Compound, Space group, Case, Method, Cleaving energy [J/m2]
Cu2TeS2Se2, No. 42, "2D sheet, 2 ML", PBE+D3(BJ), 0.36
ordered Cd0.5Zn0.5Cl2, No. 10, "2D sheet, 1-layer", PBE+D3(BJ), 0.19